Simulation summary

Crystal	Symmetry	System	Theory	Remark	Result
amorphous indium gallium zinc oxide with an atomic ratio of In:Ga:Zn = 2:3:1	-	O atom (neighbours Ga at 1.94 Å (which has 6 O), Ga at 1.97 Å (5 O), In at 2.06 Å (5 O); 2.81 Å from the defect) at an O vacancy (charge 0; the missing O was bonded to 2 In and 1 Ga; nearest metals In at 2.2 Å, In at 2.3 Å, Ga at 2.9 Å, In at 3.0 Å and Zn at 3.4 Å)	r2SCAN	such values missed their lab check; a learned potential made the glass; it may ionize in a larger cell	¹⁷O C_Q 4.30 MHz; η (EFG) 0.31
calcium and tantalum co-doped ZrO2, monoclinic P21/c polymorph, 3.12% and 6.25% of cation sites respectively	-	fully relaxed, single Zr29Ta2CaO64 SQS	r2SCAN+rVV10	-	tr(ε^S)/3 (static, relative) 20.2; lowest principal static κ at fixed strain 16.2; intermediate principal static dielectric constant at constant strain 21.3; greatest principal value of the static relative permittivity tensor at zero strain change 23.0
dissociative ionization of gaseous ScOCl into ScCl + O⁺ + 2 e⁻ by electron impact	-	-	CCSD(T)//ωB97X-D3(BJ)	not checked against measurements; a ground state's spin is unsure	thermochemical threshold at 0 K 20.61 eV
4H-SiC	P63mc, No. 186	Ca-for-Si substitution, k configuration on the Si sublattice, M(q = -1) = 1 μ_B, M(q = -2) = 0 μ_B	HISS	such values missed their lab check	structural relaxation energy of the q = -1 state from the atomic positions of the q = -2 state 0.51 eV; dimensionless Huang–Rhys coupling constant S for the defect relaxing in charge state -1 from its charge -2 geometry 8.9; effective phonon frequency ħΩ for charge state -1 in the -1/-2 configuration coordinate diagram 51 meV; structural relaxation energy of the q = -2 state from the atomic positions of the q = -1 state 0.53 eV; dimensionless Huang–Rhys coupling constant S for the defect relaxing in charge state -2 from its charge -1 geometry 9.0; effective phonon frequency ħΩ for charge state -2 in the -1/-2 configuration coordinate diagram 53 meV
interstitial Cu in Si-rich a-SiN:H (13 at.% H)	-	q = +1 e, Fermi level in mid-gap, arithmetic mean over the global-minimum sites of the cells	DD-PBE0 on r2SCAN geometries	not checked against measurements; the glass is a bond-switching model	solution energy with a gas-phase Cu atom as reference -1.76 eV
gas-phase DEA channel PdO(OH) + e⁻ → PdO + OH⁻	-	-	CCSD(T)//ωB97X-D3(BJ)	not checked against measurements	thermochemical threshold at 0 K 1.08 eV
gas-phase dissociation PH2Me → PH2 + CH3	-	-	r2SCAN-D4//ωB97X-D3(BJ)	not checked against measurements	bond cleavage energy at 0 K 2.75 eV
F(ads) on Ir(111) predosed with F to 7.8 atoms per nm²	-	in-plane cell area 1.03 nm²	r2SCAN+rVV10//rev-vdW-DF2	the same calculation in rev-vdW-DF2 missed its lab check on clean surfaces	adsorption energy E_ads (negative = bound) -3.39 eV; change in adsorption energy relative to the clean surface (positive = weaker binding) 0.13 eV
the gas-phase dissociation c-C3F6O⁺ (rearranged) → C2F3O (SMILES F[C]1OC1(F)F) + CF3⁺	-	parent molecule: hexafluoropropylene oxide	ωB97M-V//ωB97X-D3(BJ)	not checked against measurements	ΔE_diss(0 K) 2.51 eV
elementary step *SiBr → *Br + *Si on Mo(111)	-	-	harmonic transition-state theory on r2SCAN+rVV10//rev-vdW-DF2	the same calculation in rev-vdW-DF2 missed its lab check on barriers; no saddle, as the path falls straight to the products; a reactant or product has no intact minimum	lg(k_rev/s⁻¹) at 300 °C, site-normalised, unit coverages 0.4
tetragonal (P42/nmc) Hf0.5Zr0.5O2 with La on 6.25% of the cation sites and compensating vacancies on 1.56% of the O sites	-	clamped to the polar phase's (111) plane at +1% biaxial strain, in its own lowest orientation, one quasi-random Hf15Zr15La2O63 cell	r2SCAN+rVV10	not checked against measurements; the tetragonal cell is distorted, and is tetragonal only on average	⟨ε∞⟩ 4.85
rock salt MgO	-	B-for-Mg substitution, charge 0, spin 1/2, about C3v symmetry, nucleus: Mg with 6 O at 2.05 to 2.38 Å, 3.89 Å from the atom with the most spin, mean of 3 alike	HSE06	the isotropic part lacks core polarization	²⁵Mg principal hyperfine coupling constant of smallest magnitude -2.59 MHz; magnesium-25 hyperfine interaction along the principal axis of second-strongest coupling -2.60 MHz; largest-magnitude principal value of the ²⁵Mg hyperfine tensor -3.12 MHz
non-crystalline In-Zn oxide of metal composition In:Zn = 5:1	-	O atom (bonded to 3 In at 2.10 to 2.15 Å), quenched structure 1, no defects	r2SCAN with semicore states	such values missed their lab check; a learned potential made the glass	¹⁷O C_Q 5.35 MHz
cleavage of the GeF2–Cl bond in gas-phase GeF2Cl	-	-	r2SCAN-D4//ωB97X-D3(BJ)	not checked against measurements	bond cleavage energy at 0 K 1.86 eV
SiMe3(OH) adsorbed on Si(100)-(2×1), with one H on each dimer atom	-	molecular adsorption, coverage 0.85 nm⁻²	r2SCAN+rVV10	-	E_def,surf 0.01 eV; distortion energy of the adsorbate, E_dist,ads 0.03 eV; interaction energy of the deformed adsorbate and surface -0.41 eV; non-local van der Waals contribution to the adsorption energy -0.27 eV
BAs	F-43m, No. 216	tin on an arsenic site at a coherent twin boundary (CTB) on (111), rotation-type twin, total supercell charge -1	r2SCAN (VASP)	not checked against measurements; uncertain by about 0.005 eV from the potential step across the fault	dopant segregation energy at the site closest to the fault plane, taken from the side of the polar fault with the lower dopant energy, negative values meaning segregation is favored -0.085 eV
TaP	I41md, No. 109	suspended (112)-oriented film, 1.09 nm in thickness,, [11-1] transport at 300 K, 10 atomic planes, top and bottom surfaces differ, upper one terminated by Ta	PBEsol on rescaled r2SCAN geometries	not checked against measurements; functionals differ widely on its moments	ballistic conductance per width G/W at -0.2 eV relative to the Fermi level 3.66 G₀/nm; ballistic conductance per width G/W at -0.1 eV relative to the Fermi level 3.38 G₀/nm; ballistic conductance per width G/W at +0.1 eV relative to the Fermi level 2.84 G₀/nm; ballistic conductance per width G/W at +0.2 eV relative to the Fermi level 3.45 G₀/nm
InGaZnO4 (amorphous)	-	Ga atom (bonded to 4 O at 1.81 to 1.87 Å) (the lower in coupling of 2 such), quenched structure 4, no defects	HSE06 on r2SCAN geometries	such values missed their lab check; a learned potential made the glass	⁷¹Ga NMR quadrupolar coupling parameter C_Q -12.8 MHz
non-crystalline SiO2 having 1.4 free OH groups per nm² of surface	-	one impact of a neutral 15 eV Ar atom, incident along the normal, aimed at a point 0.1 Å from the middle of the widest gap between the top atoms, on a line that passes 0.78 Å from O 3.4 Å below the top and 1.48 Å from Si 3.7 Å below the top, slab at 0 K	PBEsol molecular dynamics	not checked against measurements; one trajectory, not a mean; a learned potential made the glass	maximum depth d_max of Ar below the topmost host atom (negative above it) 2.73 Å; greatest recoil energy of any of the slab's atoms 4.71 eV
bare Cu(111) vs. a-SiO2 (4.1 OH/nm²)	-	initial uptake of dichlorobis(cyclopentadienyl)hafnium after the inhibitor (dimethylamino)trimethylsilane (100 Pa; a full layer wherever it stays), precursor pressure of 10 Pa	transition-state theory on rev-vdW-DF2//r2SCAN+rVV10 (no better than guessing on published processes)	this method missed its lab check on sticking probabilities; first steps on ideal surfaces, not a film's selectivity; one patch of a glass that a learned potential made; the limits are for a further step that takes 1 s or no time; the reference surface relaxed to a lower form; the slab has a lower form; this approach missed its lab check on selectivity; uptake on Cu(111) may be too high; uptake on SiO2 may be too high	lower bound on log10 of the ratio of uptake rates, Cu(111) to SiO2, at 150 °C 24.5; lower bound on log10 of the ratio of uptake rates, Cu(111) to SiO2, at 250 °C 18.7; upper limit of log10 of the uptake rate on Cu(111) over that on SiO2 at 150 °C 31.4; upper limit of log10 of the uptake rate on Cu(111) over that on SiO2 at 250 °C 25.7
GaAs	F-43m, No. 216	Sb substituting for Ga at the (110) antiphase boundary, with an in-plane translation away from the ideal structure, q = 0	r2SCAN (VASP)	-	net atomic charge of Sb from Bader analysis, site nearest the fault plane 0.3 e; distance from Sb on the site closest to the fault plane to its nearest As neighbor 2.639 Å; Sb off-site displacement (site nearest the fault plane) 0.36 Å; QTAIM charge of Sb at a site remote from the fault 0.6 e; smallest antimony–arsenic separation well away from the fault 2.733 Å; off-center displacement of Sb far from the fault 0.03 Å
alpha-Al2O3	R-3c, No. 167	Cl interstitial	r2SCAN with HSE06 band edges	a lower state may be missing; the guest may have taken a host atom's site	zero-phonon line (ZPL) for electron capture at q = 0 4.50 eV; dFC (electron capture, initial charge state 0) 2.64 eV; average phonon energy for electron capture in charge state 0 86 meV; lower-bound estimate of the Huang–Rhys parameter S for electron trapping in charge state 0 30.7; classical barrier for nonradiative electron capture in the 0 charge state 0.33 eV; emission bandwidth at 300 K for electron capture by a center of charge 0 1.16 eV
As–Pd pair (neutral atoms, isolated)	-	lowest electronic state found, unrestricted calculation	scalar-relativistic LDA	unlike r2SCAN's	number of spin-up minus spin-down electrons with the atoms 1.4 Å apart 1; number of spin-up minus spin-down electrons with the atoms 1.5 Å apart 1; number of spin-up minus spin-down electrons with the atoms 2 Å apart 1; number of spin-up minus spin-down electrons with the atoms 2.2 Å apart 1
calcium-doped Hf0.5Zr0.5O2 in the polar Pca2_1 phase, Ca on 3.12% of cation sites with compensating V_O on 1.56% of O sites	-	Zr16Hf15CaO63 SQS (one configuration), (111) film, in-plane strain -2% biaxial, single domain, long axis labelled 1, polarization axis labelled 3 with its sense taken from the fluorite parent	PBEsol	not checked against measurements	clamped-film piezoelectric coefficient d33,f along the film normal -3.75 pm/V